Simulation summary

* monoclinic Li2TbYTe4 (P2/m): r2SCAN+rVV10 formation energy from the elements -1.50 eV/atom
* orthorhombic InO(NO3) (Pcca): rev-vdW-DF2 formation energy from the elements -0.87 eV/atom
* orthorhombic Cd2Zn2PS2Br (P2221): r2SCANh formation energy from the elements -0.72 eV/atom
* tetragonal BaAgCuGeS4 (I-4): HSE06 formation energy from the elements -0.93 eV/atom